DFT results

[HSE06 on r²SCAN geometries] a-InGaZnO₄, Zn atom (bonded to 4 O; 2.46 Å from the defect) at an O vacancy holding two H (charge +2; as one H on metal and a hydroxyl; the missing O was bonded to 2 In, 1 Ga and 1 Zn; nearest metals Ga at 2.0 Å, In at 2.2 Å, Zn at 2.5 Å, In at 2.5 Å and Zn at 3.2 Å) (remark: such values missed their lab check; a learned potential made the glass): quadrupole coupling C_Q of ⁶⁷Zn = -22.9 MHz
[LAK on r²SCAN geometries] amorphous In-Zn-O with In:Zn = 1:3, Zn atom (bonded to 4 O at 1.91 to 2.03 Å), defect-free, melt-quenched sample 3 (remark: such values missed their lab check; a learned potential made the glass): quadrupole coupling C_Q of ⁶⁷Zn = 15.8 MHz
[LAK on r²SCAN geometries] amorphous In-Ga-Zn oxide (In:Ga:Zn = 1:3:6), Zn atom (bonded to 4 O; 3.39 Å from the defect) at an O vacancy (charge 0; the missing O was bonded to 1 Ga and 3 Zn; nearest metals Zn at 1.5 Å, Ga at 1.5 Å, Zn at 2.0 Å, Zn at 2.3 Å and Zn at 3.4 Å) (remark: such values missed their lab check; a learned potential made the glass): quadrupole coupling C_Q of ⁶⁷Zn = 37.8 MHz
[r2SCAN meta-GGA] amorphous oxide with a metal composition of In:Ga:Zn = 5:1:6, Zn atom (bonded to 4 O; 2.78 Å from the defect) at an O vacancy (charge 0; the missing O was bonded to 1 In, 1 Ga and 2 Zn; nearest metals Ga at 1.7 Å, In at 1.8 Å, Zn at 1.9 Å, Zn at 2.8 Å and Zn at 2.9 Å) (remark: such values missed their lab check; a learned potential made the glass): quadrupole coupling C_Q of ⁶⁷Zn = 25.7 MHz, field-gradient asymmetry η = 0.79
[HSE06 on r²SCAN geometries] amorphous oxide with a metal composition of In:Ga:Zn = 3:2:1, Zn atom (bonded to 4 O; 3.81 Å from the defect) at an O vacancy holding two H (charge 0; as two H on metals; the missing O was bonded to 2 In and 1 Zn; nearest metals In at 2.0 Å, Zn at 2.3 Å, In at 2.4 Å, Ga at 2.8 Å and Ga at 3.4 Å) (remark: such values missed their lab check; a learned potential made the glass): quadrupole coupling C_Q of ⁶⁷Zn = 33.7 MHz
[HSE06 on r²SCAN geometries] amorphous Ga-Zn-O with Ga:Zn = 1:5, Zn atom (bonded to 4 O at 1.94 to 2.15 Å), defect-free, melt-quenched sample 1 (remark: such values missed their lab check; a learned potential made the glass): quadrupole coupling C_Q of ⁶⁷Zn = 21.7 MHz
[r2SCAN meta-GGA] amorphous In-Zn-O with In:Zn = 1:5, Zn atom (bonded to 4 O; 3.19 Å from the defect) at an O vacancy (charge +2; the missing O was bonded to 4 Zn; nearest metals Zn at 2.0 Å, Zn at 2.4 Å, Zn at 2.4 Å, Zn at 2.5 Å and Zn at 3.2 Å) (remark: such values missed their lab check; a learned potential made the glass; includes a lasting rearrangement of the glass): quadrupole coupling C_Q of ⁶⁷Zn = -15.4 MHz, field-gradient asymmetry η = 0.87
[r2SCAN meta-GGA] amorphous oxide with a metal composition of In:Ga:Zn = 4:1:1, Zn atom (with a share of the trapped electrons; neighbours O at 1.88 and 1.94 Å; nearest metal In at 2.60 Å; 4.47 Å from the defect) at interstitial H (charge -1; as a hydroxyl; nearest metals Zn at 2.5 Å, In at 2.8 Å, In at 2.8 Å, Ga at 3.0 Å and Ga at 3.1 Å) (remark: such values missed their lab check; a learned potential made the glass; it may ionize in a larger cell; metals trap two of the electrons, and in HSE06 such forms are almost never as stable as charge +1): quadrupole coupling C_Q of ⁶⁷Zn = 47.3 MHz, field-gradient asymmetry η = 0.38
[r2SCAN meta-GGA] amorphous In-Zn-O with In:Zn = 2:1, Zn atom (bonded to 4 O; 3.67 Å from the defect) at interstitial H (charge -1; as H on metal; nearest metals In at 1.9 Å, In at 1.9 Å, In at 3.0 Å, In at 3.1 Å and In at 3.4 Å) (remark: such values missed their lab check; a learned potential made the glass; the structure isn't a minimum in HSE06; usually not the lowest form at this charge): quadrupole coupling C_Q of ⁶⁷Zn = 22.3 MHz, field-gradient asymmetry η = 0.57
[r2SCAN meta-GGA] amorphous oxide with a metal composition of In:Ga:Zn = 1:1:4, Zn atom (bonded to 4 O; 2.84 Å from the defect) at interstitial H (charge -1; as a hydroxyl; nearest metals Zn at 2.2 Å, Zn at 2.7 Å, In at 2.7 Å, Zn at 2.7 Å and Zn at 2.8 Å) (remark: such values missed their lab check; a learned potential made the glass; it may ionize in a larger cell; metals trap two of the electrons, and in HSE06 such forms are almost never as stable as charge +1): quadrupole coupling C_Q of ⁶⁷Zn = -33.3 MHz, field-gradient asymmetry η = 0.82
[r2SCAN meta-GGA] amorphous Ga-Zn-O with Ga:Zn = 1:1, Zn atom (bonded to 4 O; 2.74 Å from the defect) at an O vacancy (charge 0; the missing O was bonded to 1 Ga and 3 Zn; nearest metals Ga at 1.6 Å, Zn at 1.8 Å, Zn at 2.5 Å, Zn at 2.7 Å and Ga at 3.6 Å) (remark: such values missed their lab check; a learned potential made the glass): quadrupole coupling C_Q of ⁶⁷Zn = 25.2 MHz, field-gradient asymmetry η = 0.74
[HSE06 on r²SCAN geometries] amorphous In-Ga-Zn oxide (In:Ga:Zn = 1:1:2), Zn atom (bonded to 5 O at 1.93 to 2.24 Å), defect-free, quenched sample 4 (remark: such values missed their lab check; a learned potential made the glass): quadrupole coupling C_Q of ⁶⁷Zn = 34.7 MHz
[HSE06 on r²SCAN geometries] amorphous oxide with a metal composition of In:Ga:Zn = 4:2:3, Zn atom (neighbours O at 1.99, 2.00, 2.04 and 2.06 Å; nearest metal Zn at 3.05 Å; 3.54 Å from the defect) at interstitial H (charge +1; as a hydroxyl; nearest metals Zn at 2.5 Å, In at 2.6 Å, Ga at 2.6 Å, In at 3.3 Å and Ga at 3.4 Å) (remark: such values missed their lab check; a learned potential made the glass; includes a lasting rearrangement of the glass): quadrupole coupling C_Q of ⁶⁷Zn = 35.8 MHz, field-gradient asymmetry η = 0.23
[LAK on r²SCAN geometries] amorphous oxide with a metal composition of In:Ga:Zn = 1:4:1, Zn atom (bonded to 5 O at 1.99 to 2.32 Å), defect-free, melt-quenched sample 1 (remark: such values missed their lab check; a learned potential made the glass): quadrupole coupling C_Q of ⁶⁷Zn = -12.1 MHz
[HSE06 on r²SCAN geometries] amorphous Ga-Zn-O with Ga:Zn = 1:2, Zn atom (neighbours O at 1.92, 1.99 and 2.02 Å; H at 1.64 Å; nearest metal Zn at 2.90 Å; 1.64 Å from the defect) at interstitial H (charge -1; as H on metal; nearest metals Zn at 1.6 Å, Zn at 1.7 Å, Zn at 2.9 Å, Ga at 3.0 Å and Zn at 3.2 Å) (remark: such values missed their lab check; a learned potential made the glass; usually not the lowest form at this charge): quadrupole coupling C_Q of ⁶⁷Zn = -17.8 MHz, field-gradient asymmetry η = 0.85